First-principles data

r2SCAN+rVV10 run on trigonal Bi2ZnZrO6 in P-3m1, #164 finished: atomic volume = 16.6 Å³ per atom